crystal; space group; case; theory; remark; result
cubic LiCdAuSn intermetallic; F-43m; -; DFT-LDA; -; volume 18.1 Å³ per atom
tetragonal Pt2CuAl6 intermetallic; I4/mmm; +1.5% equibiaxial strain in (001), other strain components zero; DFT (PBE); without LO-TO splitting; highest-frequency Γ mode without LO–TO splitting 282 cm^-1